Calculated properties

With rev-vdW-DF2, we obtain for carbon (R-3m) ((0001) biaxial strain, ε = -1.6%) a minimum optical phonon frequency ω_min at the Γ point (imaginary modes negative) of 14.28 cm-1. With GGA-PBEsol, we obtain for alpha-quartz silicon(IV) oxide (P3_121) (+2.25% biaxial (0001) strain at constant perpendicular cell length) a minimum optical phonon frequency ω_min at the Γ point (imaginary modes negative) of 104.7 cm-1. Calculations on MgZn2O3 (I-4m2) (+2.4% biaxial strain in the (001) plane) with vdW-DF-C09 yield a minimum optical phonon frequency ω_min at the Γ point (imaginary modes negative) of 121.2 cm-1. With PBE+D3(BJ), we obtain for SnPtS2Se2 (Pm) a minimum optical phonon frequency ω_min at the Γ point (imaginary modes negative) of 91.35 cm-1. Calculations on gadolinium oxysulphide (I4/mmm) with GGA-PBEsol yield a minimum optical phonon frequency ω_min at the Γ point (imaginary modes negative) of 65.57 cm-1. With GGA-PBE, we obtain for LiPdGa2 (Fm-3m) ((001) biaxial strain, ε = +2.4%) a minimum optical phonon frequency ω_min at the Γ point (imaginary modes negative) of 127.1 cm-1. Calculations on K4CrPtF12 (R-3m) with PET-OMat-S (machine-learned potential) yield a minimum optical phonon frequency ω_min at the Γ point (imaginary modes negative) of -41.92 cm-1. Calculations on wurtzite indium monoantimonide with DFT-LDA yield a minimum optical phonon frequency ω_min at the Γ point (imaginary modes negative) of 29.58 cm-1.